DFT results

dittmarite-type H$_2$KNiO$_5$P, (100) facet, thickness t = 11.0 Å by PBEsol => conduction band minimum below the vacuum level 4.02 eV
Cd$_4$HgS$_5$ (Imm2) by WC => harmonic average of the effective mass of holes over crystal directions 0.232 m_0, G$_{Hill}$ 15.62 GPa, E$_{VRH}$ 43.25 GPa, Poisson's ratio (Hill) 0.384, longitudinal sound velocity v$_l$ (polycrystalline) 3.935 km s⁻¹